DFT results

1. orthorhombic Bi$_{2}$MoO$_{6}$: DFT (r2SCAN) ρ$_{calc}$ 8.07 g/cm^3, formation energy with respect to competing phases -18 meV/atom, E$_{coh}$ 4.77 eV atom⁻¹; vs experiment: density = 8.29 g/cm³ (koechlinite, calculated from X-ray cell)
2. Hg2 Ir3 Sc4 in I4/mmm, #139: DFT (r2SCAN) ρ$_{calc}$ 11.68 g/cm^3, formation energy with respect to competing phases 3 meV/atom, E$_{coh}$ 5.13 eV atom⁻¹, total DOS at the Fermi energy 0.25 per eV per atom
3. N1 W1 in P6$_{3}$/mmc, #194: DFT (r2SCAN) ρ$_{calc}$ 16.35 g/cm^3, formation energy with respect to competing phases 233 meV/atom, E$_{coh}$ 6.63 eV atom⁻¹, total DOS at the Fermi energy 0.38 per eV per atom; vs experiment: N1 W1 (phase not stated): density = 15940 kg/m³
4. Hg1 Mn1 O6 Te1 in P$\bar{3}$1c, #163: r2SCAN+U ρ$_{calc}$ 7.17 g/cm^3, formation energy with respect to competing phases -40 meV/atom
5. Co9 Fe4 Mn3 in Pm$\bar{3}$m, #221: DFT (r2SCAN) ρ$_{calc}$ 8.25 g/cm^3, formation energy with respect to competing phases 0 meV/atom, E$_{coh}$ 4.63 eV atom⁻¹, total DOS at the Fermi energy 0.20 per eV per atom
6. Ga2 Rh1 V1 in P4/nmm, #129: DFT (r2SCAN) ρ$_{calc}$ 8.70 g/cm^3, formation energy with respect to competing phases 62 meV/atom, E$_{coh}$ 4.40 eV atom⁻¹, total DOS at the Fermi energy 0.70 per eV per atom
7. Ac1 Cu7 In6 O14 in R$\bar{3}$, #148: hybrid DFT (HSE06) ρ$_{calc}$ 6.50 g/cm^3, formation energy with respect to competing phases 37 meV/atom
8. Bi4 La1 Pd15 in P4/mmm, #123: DFT (r2SCAN) ρ$_{calc}$ 12.19 g/cm^3, formation energy with respect to competing phases 33 meV/atom, E$_{coh}$ 4.06 eV atom⁻¹, total DOS at the Fermi energy 0.53 per eV per atom
9. F15 Li1 Ti1 V2 in P2$_{1}$, #4: r2SCAN+U+rVV10 ρ$_{calc}$ 3.27 g/cm^3, formation energy with respect to competing phases 27 meV/atom
10. Cs2Sr2Te3 in R-3m: vdW-DF-cx ρ$_{calc}$ 4.56 g/cm^3, formation energy with respect to competing phases 131 meV/atom
11. Co1 Cs1 Te3 Zn1 in C222$_{1}$, #20: r2SCAN+rVV10 ρ$_{calc}$ 5.40 g/cm^3, formation energy with respect to competing phases 154 meV/atom, E$_{coh}$ 2.96 eV atom⁻¹, total DOS at the Fermi energy 0.24 per eV per atom
12. In1 Mn1 Pd1 Rh1 in P2$_{1}$/m, #11: DFT (r2SCAN) ρ$_{calc}$ 10.03 g/cm^3, formation energy with respect to competing phases -7 meV/atom, E$_{coh}$ 4.35 eV atom⁻¹, total DOS at the Fermi energy 0.22 per eV per atom